Calculated properties

ωB97X-D3(BJ) predicts that gaseous Cr(CO)5(OH2)⁺ (doublet, cation of: aquapentacarbonylchromium) has a distance from the Cr centre to the nearest ligand C atom of 1.978 Å, a max. central atom-ligand distance d(Cr-C) of 1.991 Å, a Cr–O distance (center to ligand) of 2.115 Å, a smallest carbon–chromium–carbon angle of 86 °, a max. bond angle C-Cr-C of 180 ° and a minimum C-Cr-O angle of 90 °.